First-principles data

When Mg2Zn3Si4As9 (C2) is calculated with PBEsol, Reuss's bound at 300 K, the bulk modulus in the Reuss approximation at 300 K calculated with the PBEsol functional is 64.4 GPa.
When GdRh3B2 (P6/mmm) is calculated with PBEsol, Reuss's bound at 300 K, the bulk modulus in the Reuss approximation at 300 K calculated with the PBEsol functional is 215.8 GPa.
We ran PBEsol, Reuss's bound at 300 K on Y4H5 (P-42m) and found that its bulk modulus in the Reuss approximation at 300 K calculated with the PBEsol functional is 63 GPa.
We ran PBEsol, Reuss's bound at 300 K on PmTiSbO6 (P312) and found that its bulk modulus in the Reuss approximation at 300 K calculated with the PBEsol functional is 141 GPa.
When half-Heusler CdLiP (F-43m, No. 216) is calculated with PBEsol, Reuss's bound at 300 K, the bulk modulus in the Reuss approximation at 300 K calculated with the PBEsol functional is 56.5 GPa.
When KTh2Se6 (Immm) is calculated with PBEsol, Reuss's bound at 300 K, the bulk modulus in the Reuss approximation at 300 K calculated with the PBEsol functional is 32 GPa.
We ran PBEsol, Reuss's bound at 300 K on the thorium vanadium boride ThVB4 (Cmmm, No. 65) and found that its bulk modulus in the Reuss approximation at 300 K calculated with the PBEsol functional is 218 GPa.
We ran PBEsol, Reuss's bound at 300 K on the yttrium ruthenium silicide YRuSi (Pnma, No. 62) and found that its bulk modulus in the Reuss approximation at 300 K calculated with the PBEsol functional is 137.3 GPa.
When the lutetium nickel boride LuNiB4 (Cmmm, No. 65) is calculated with PBEsol, Reuss's bound at 300 K, the bulk modulus in the Reuss approximation at 300 K calculated with the PBEsol functional is 205 GPa.
We ran PBEsol, Reuss's bound at 300 K on LaB2C4 (C2/c, No. 15) and found that its bulk modulus in the Reuss approximation at 300 K calculated with the PBEsol functional is 140.9 GPa.
We ran PBEsol, Reuss's bound at 300 K on YAl2Si2 (P-3m1) and found that its bulk modulus in the Reuss approximation at 300 K calculated with the PBEsol functional is 80 GPa.
When Ni3Si6As2P7 (Imm2, No. 44) is calculated with PBEsol, Reuss's bound at 300 K, the bulk modulus in the Reuss approximation at 300 K calculated with the PBEsol functional is 105.5 GPa.
We ran PBEsol, Reuss's bound at 300 K on Nb5B3C (Cmcm, No. 63) and found that its bulk modulus in the Reuss approximation at 300 K calculated with the PBEsol functional is 251.8 GPa.
When the niobium tin hydride Nb3SnH (Ama2, No. 40) is calculated with PBEsol, Reuss's bound at 300 K, the bulk modulus in the Reuss approximation at 300 K calculated with the PBEsol functional is 172 GPa.
When the nickel mercury nitride Ni3HgN (Pm-3m, No. 221) is calculated with PBEsol, Reuss's bound at 300 K, the bulk modulus in the Reuss approximation at 300 K calculated with the PBEsol functional is 206 GPa.
When the Sc-Ru-Al compound ScRu2Al (Fm-3m, No. 225) is calculated with PBEsol, Reuss's bound at 300 K, the bulk modulus in the Reuss approximation at 300 K calculated with the PBEsol functional is 175.3 GPa.
When TiB (Cmcm) is calculated with PBEsol, Reuss's bound at 300 K, the bulk modulus in the Reuss approximation at 300 K calculated with the PBEsol functional is 210 GPa.
When NiHg3In (R-3m) is calculated with PBEsol, Reuss's bound at 300 K, the bulk modulus in the Reuss approximation at 300 K calculated with the PBEsol functional is 68.2 GPa.
We ran PBEsol, Reuss's bound at 300 K on the Ca-Ag-Sn compound CaAgSn (Pnma, No. 62) and found that its bulk modulus in the Reuss approximation at 300 K calculated with the PBEsol functional is 53 GPa.
We ran PBEsol, Reuss's bound at 300 K on NbNiB2 (Pnma) and found that its bulk modulus in the Reuss approximation at 300 K calculated with the PBEsol functional is 278.6 GPa.
When the Pm-Dy-Hg compound PmDyHg2 (Fm-3m, No. 225) is calculated with PBEsol, Reuss's bound at 300 K, the bulk modulus in the Reuss approximation at 300 K calculated with the PBEsol functional is 67 GPa.
We ran PBEsol, Reuss's bound at 300 K on the yttrium palladium germanide YPdGe (Imm2, No. 44) and found that its bulk modulus in the Reuss approximation at 300 K calculated with the PBEsol functional is 109.2 GPa.
When Ni3Si7P10 (Pmm2) is calculated with PBEsol, Reuss's bound at 300 K, the bulk modulus in the Reuss approximation at 300 K calculated with the PBEsol functional is 108.9 GPa.
We ran PBEsol, Reuss's bound at 300 K on Mo6Be2C7 (R-3m) and found that its bulk modulus in the Reuss approximation at 300 K calculated with the PBEsol functional is 330.6 GPa.
When the palladium thallium hydride Pd3TlH (Pm-3m, No. 221) is calculated with PBEsol, Reuss's bound at 300 K, the bulk modulus in the Reuss approximation at 300 K calculated with the PBEsol functional is 151 GPa.
We ran PBEsol, Reuss's bound at 300 K on Ba2KSbO (P4/mmm, No. 123) and found that its bulk modulus in the Reuss approximation at 300 K calculated with the PBEsol functional is 37 GPa.
When the Pr-Pd-Hg-Tl compound PrPd2Hg4Tl3 (I-4m2, No. 119) is calculated with PBEsol, Reuss's bound at 300 K, the bulk modulus in the Reuss approximation at 300 K calculated with the PBEsol functional is 62.7 GPa.
In experiments on SrS (Fm-3m), the bulk modulus is 58 GPa. We ran PBEsol, Reuss's bound at 300 K on NaCl-type strontium sulphide and found that its bulk modulus in the Reuss approximation at 300 K calculated with the PBEsol functional is 51 GPa.
When Nd4N3S (Pm-3m) is calculated with PBEsol, Reuss's bound at 300 K, the bulk modulus in the Reuss approximation at 300 K calculated with the PBEsol functional is 123.6 GPa.
We ran PBEsol, Reuss's bound at 300 K on the Li-Mg-Ga-Al compound Li4Mg2GaAl (P-4m2, No. 115) and found that its bulk modulus in the Reuss approximation at 300 K calculated with the PBEsol functional is 32 GPa.
When NiSi2P3 (Imm2, No. 44) is calculated with PBEsol, Reuss's bound at 300 K, the bulk modulus in the Reuss approximation at 300 K calculated with the PBEsol functional is 111.5 GPa.
We ran PBEsol, Reuss's bound at 300 K on the dysprosium tungsten nitride DyWN2 (C2/m, No. 12) and found that its bulk modulus in the Reuss approximation at 300 K calculated with the PBEsol functional is 248 GPa.